First-principles data

r2SCAN meta-GGA predicts that a neutral In-on-Ga antisite (site 2 of 2) in InGa2P3 (Pmn21) (24-atom cell, from the pure elements) has an E_form of 0.44 eV.
HSE06 hybrid DFT gives the neutral V_Al defect (next to 2 Al and 8 Mg) in triclinic Al3BaMg9 (P-1, triclinic) (pure-element reservoirs, 26-atom supercell) (remark: doubtful: it includes the strain energy of another functional's geometry) an E_form of 0.83 eV.
r2SCAN meta-GGA gives a neutral K interstitial in KLiHgF6 (P312) (27-atom cell, from the pure elements) an E_form of -5.72 eV.
MACE-MPA-0 (machine-learned potential) predicts that the neutral V_Fe defect (site 2 of 2) in hexagonal Fe6GaMn (P-6m2, hexagonal) (pure-element reservoirs, 24-atom supercell) has an E_form of 1.43 eV.
DFT (PBEsol) predicts that the neutral O_i defect in tetragonal AsCu2O4 (I4_1/amd, tetragonal) (pure-element reservoirs, 28-atom supercell) has an E_form of 0.90 eV.
DFT (PBEsol) predicts that the neutral V_Si defect (site 2 of 2) in monoclinic ordered Sn0.2Ge0.6Si0.2 (Cm, monoclinic) (pure-element reservoirs, 30-atom supercell) (remark: doubtful: it relaxed to a cell whose proportions differ from the given one's by over 8%) has an E_form of 2.23 eV.
DFT (PBEsol) gives a neutral In vacancy (site 1 of 2) in In4GaB2As7 (Imm2) (28-atom cell, from the pure elements) an E_form of 2.12 eV.
r2SCAN meta-GGA gives the neutral Pt_Zr defect in hexagonal Pt3Ti2Zr3 (P6_3/mcm, hexagonal) (pure-element reservoirs, 32-atom supercell) an E_form of 0.38 eV.
PET-MAD-S 1.6 (machine-learned potential) gives the neutral V_Au defect in trigonal Au2In6Sn (P-3m1, trigonal) (pure-element reservoirs, 36-atom supercell) an E_form of 1.05 eV.
SevenNet-0 (machine-learned potential) predicts that the neutral V_N defect (site 4 of 7) in rhombohedral Al4Ga2InN7 (R3m, rhombohedral) (pure-element reservoirs, 42-atom supercell) has an E_form of 4.26 eV.
DFT (PBEsol) gives a neutral P-on-Be antisite in SrBe2P2 (I4/mmm) (25-atom cell, from the pure elements) an E_form of 3.24 eV.
r2SCAN meta-GGA predicts that the neutral V_In defect (next to 3 As and 1 S) in monoclinic As3In5S3 (Pm, monoclinic) (pure-element reservoirs, 33-atom supercell) has an E_form of 3.84 eV.
r2SCAN+rVV10 gives the neutral W_Ta defect (site 2 of 3) in tetragonal Ta5W3 (P4/mmm, tetragonal) (Ta-rich limit, 32-atom supercell) an E_form of 0.09 eV.
r2SCAN+rVV10 gives a neutral Te vacancy in Rb2TeBr4I2 (I4/m) (36-atom cell, from the pure elements) an E_form of 2.60 eV.
r2SCAN+SOC gives a neutral Mo vacancy (site 4 of 4) in TaMo7 (P4/mmm) (32-atom cell, Ta-rich) (remark: doubtful: it includes the strain energy of another functional's geometry) an E_form of 3.34 eV.
r2SCAN meta-GGA gives the neutral Ti_Hf defect in tetragonal HfN5Ti3Zr (I4mm, tetragonal) (pure-element reservoirs, 50-atom supercell) (remark: doubtful) an E_form of -0.07 eV.
r2SCAN+rVV10 predicts that the neutral Ga_i defect in triclinic Ga2SSe3Zn (P1, triclinic) (pure-element reservoirs, 35-atom supercell) has an E_form of 2.78 eV.
r2SCAN meta-GGA predicts that the neutral Zr_Ti defect (site 2 of 2) in monoclinic Hf3N8Ti2Zr3 (Cm, monoclinic) (pure-element reservoirs, 48-atom supercell) has an E_form of -0.14 eV.
DFT (PBEsol) predicts that the neutral V_N defect (site 5 of 8) in monoclinic ordered Sc0.5Al0.5N (Pm, monoclinic) (pure-element reservoirs, 32-atom supercell) has an E_form of 5.10 eV.
PET-OMat-S (machine-learned potential) predicts that a neutral Mg-on-Ni antisite in Mg2Ni3Si (R-3m) (24-atom cell, from the pure elements) has an E_form of 1.50 eV.
HSE06 hybrid DFT predicts that the neutral V_Ir defect (site 1 of 3) in tetragonal Ir4MnSi3Y2 (P-4m2, tetragonal) (pure-element reservoirs, 30-atom supercell) (remark: not the ground state; doubtful: it includes the strain energy of another functional's geometry) has an E_form of 3.09 eV.
DFT (PBEsol) predicts that the neutral V_Na defect in tetragonal Na4O5Tc (I4, tetragonal) (pure-element reservoirs, 30-atom supercell) has an E_form of 1.40 eV.
PET-OMat-S (machine-learned potential) predicts that the neutral V_Te defect (site 1 of 2) in orthorhombic BeTe2Zn (Pmc2_1, orthorhombic) (pure-element reservoirs, 32-atom supercell) has an E_form of 3.24 eV.
TM gives the neutral Ga_i defect in trigonal BGaPSb (P3m1, trigonal) (pure-element reservoirs, 36-atom supercell) (remark: doubtful: it includes the strain energy of another functional's geometry) an E_form of 3.06 eV.
DFT-LDA gives the neutral V_In defect (site 1 of 2) in orthorhombic ordered Sc0.5In0.5N (Pmmm, orthorhombic) (pure-element reservoirs, 24-atom supercell) (remark: doubtful: it includes the strain energy of another functional's geometry) an E_form of 4.81 eV.
OFR2 gives the neutral V_Ga defect (site 6 of 6) in triclinic AsGa6P2Sb3 (P1, triclinic) (pure-element reservoirs, 24-atom supercell) (remark: doubtful: it includes the strain energy of another functional's geometry) an E_form of 2.40 eV.
WC gives the neutral V_Cs defect (4-fold site) in rhombohedral As2Cs4Ni (R-3m, rhombohedral) (pure-element reservoirs, 28-atom supercell) an E_form of 1.79 eV.
DFT (PBEsol) predicts that the neutral V_O defect (site 1 of 3) in rhombohedral Gd4O9Sr3 (R3, rhombohedral) (pure-element reservoirs, 32-atom supercell) has an E_form of 6.00 eV.
BLYP gives the neutral V_Mg defect (6-fold site) in hexagonal Ge3Mg2O8 (P6_3mc, hexagonal) (pure-element reservoirs, 26-atom supercell) (remark: doubtful: it includes the strain energy of another functional's geometry) an E_form of 9.47 eV.
r2SCAN+rVV10 gives the neutral C_i defect in trigonal Ag3In3Ni4 (P-3m1, trigonal) (pure-element reservoirs, 30-atom supercell) an E_form of 0.48 eV.
r2SCAN meta-GGA predicts that the neutral V_Au defect (site 1 of 4) in tetragonal Al8Au4CaSi (P4mm, tetragonal) (pure-element reservoirs, 28-atom supercell) has an E_form of 3.01 eV.
HSE06+D3(BJ) predicts that the neutral S_Se defect in trigonal Hf3S4Se2 (P31m, trigonal) (pure-element reservoirs, 27-atom supercell) (remark: doubtful: it includes the strain energy of another functional's geometry) has an E_form of -0.48 eV.